BeZn2SeTe2 (space group P3m1), (11-20) surface, 10.2 Å film by PET-OMAD-S (machine-learned potential) → surface energy 0.34 J/m²
Sc5Te2 (space group #63), neutral point defect Vac_Te (site 1 of 2), Sc-rich limit, 28-atom supercell by PET-OMat-S (machine-learned potential) → formation energy 1.30 eV
RuCuGa2(110) surface (space group #123), d_slab = 6.6 Å by WC (remark: doubtful: it includes the strain energy of another functional's geometry) → surface energy 1.39 J/m²
Rh2Pt(001) surface (space group #139), d_slab = 11.5 Å by hybrid DFT (HSE06) → work function 5.30 eV
W2CoPt (space group #139) by DFT-PBEsol → elastic constant C13 231.7 GPa, elastic constant C33 487.4 GPa, elastic constant C44 190.4 GPa, Poisson's ratio (Hill average) 0.307
Cs2NaScH6, (110) slab, slab thickness of about 9 Å by DFT (r2SCAN) → ionization potential 5.18 eV
CaRu2C2 (space group I4/mmm), (100) surface, 3.8 Å film by TM → work function 4.23 eV
Zr4Co3NiSi4 (space group #6) by PET-OMat-S (machine-learned potential) → volume 14.9 Å³ per atom